Calculated properties

KNaPo (P4/nmm) by HSE → lattice constant a 5.155 Å, lattice constant c 8.522 Å, density 3.975 g/cm³, mean distance to the nearest neighbour 3.356 Å, mean distance from Po to its 9 nearest neighbours 3.518 Å
Mn (P6/mmm) by GGA-PBEsol → lattice constant a 3.851 Å, lattice constant c 2.426 Å, density 8.786 g/cm³, mean distance to the nearest neighbour 2.291 Å, mean distance from Mn to its 11 nearest neighbours 2.457 Å [measured: Mn (α, A12, I-43m): density 7.43 g/cm³ (293 K)]
ZrSnS2Se2 (Cm) by r2SCAN+D3(BJ) → lattice constant a 13.69 Å, lattice constant b 3.727 Å, lattice constant c 6.557 Å, density 4.832 g/cm³, mean distance to the nearest neighbour 2.583 Å, β of the conventional cell 117.4 °
NaLiPbGeCl6 (R3) by HSE → lattice constant a 7.085 Å, lattice constant c 19.81 Å, density 3.022 g/cm³, mean distance to the nearest neighbour 2.455 Å, mean distance from Cl to its 4 nearest neighbours 2.865 Å
ordered In0.5Ga0.5Se, 2D form, 180°-twisted bilayer, Se-on-Se stacking by r2SCAN+D3(BJ) → lattice constant a 3.874 Å, mean distance to the nearest neighbour 2.555 Å, height between the outermost atoms 14.03 Å, spacing of the two layers' centres 8.950 Å
SrH2S2, sheet, two layers, parallel, H over S by HSE06+D3 → lattice constant a 4.649 Å, height between the outermost atoms 11.38 Å, spacing of the two layers' centres 5.989 Å
HfRuGe (P-6m2) by r²SCAN → lattice constant a 4.290 Å, lattice constant c 3.108 Å, density 11.80 g/cm³, mean distance to the nearest neighbour 2.626 Å, mean distance from Ge to its 3 nearest neighbours 2.477 Å
MnSeTe, sheet, two layers, turned 180°, Se over Se by r2SCAN+rVV10 → lattice constant a 3.693 Å, mean distance to the nearest neighbour 2.564 Å, height between the outermost atoms 8.924 Å, spacing of the two layers' centres 5.971 Å